DFT results

crystal, space group, functional, "calculated smallest direct band-gap energy E_g,dir [eV]"
Rb₂TlBiO₃, "R3m, No. 160", HSE, 2.38
Cd₃Se₂Br₂, "Pmc2₁, No. 26", HSE, 2.17
LiNbWO6, R3, r²SCAN, 3.49
delafossite CuTaN2, R-3m, GGA-PBE, 0.83